First-principles data

HfO2 (space group Pca21), F on O's site next to Si on Hf's site, charge +1, at a 3-fold site of O, C1 symmetry | HSE06 at r2SCAN's lattice | average Si–O bond length over 3 bonds to the defect Si: 1.627 angstrom | minimum F-Hf bond distance at the defect site: 2.072 angstrom
monoclinic ZrO2 (space group P21/c), Hf on Zr's site next to Si on Zr's site, charge 0, C1 symmetry | RPBE at r2SCAN's lattice (remark: the structure may be metastable in r2SCAN) | average Si–O bond length over 3 bonds to the defect Si: 1.674 angstrom
hexagonal La$_{2}$O$_{3}$, complex formed by silicon replacing lanthanum and an oxygen vacancy, charge state +1, 4-coordinated O site, C1 but close to Cs symmetry | PBEsol at r2SCAN's lattice | average Si–O bond length over 3 bonds to the defect Si: 1.736 angstrom